Computed values

2H-CuInO2 (P63/mmc), +3.6% biaxial strain in the (0001) plane | PBE | softest optical mode frequency at q = 0 (negative if unstable) 35.94 cm^-1
GeSi₂ (P-3m1) | LDA | softest optical mode frequency at q = 0 (negative if unstable) 74.64 cm^-1
GaSc2In2N5 (R3m) | PET-OMAD-S+D3(BJ) (machine-learned potential) | softest optical mode frequency at q = 0 (negative if unstable) 79.32 cm^-1
ScAg₂In (Fm-3m) | PBE | softest optical mode frequency at q = 0 (negative if unstable) 99.45 cm^-1